Calculated properties

When Mg-doped Σ9 (114)[1$\bar{1}$0] symmetric tilt grain boundary of fcc Cu (areal solute density 1/1.08 nm⁻²) is calculated with r2SCAN meta-GGA (remark: this method missed its lab check), the segregation energy from a substitutional site in bulk Cu (negative if bound) (most stable site) is -0.50 eV.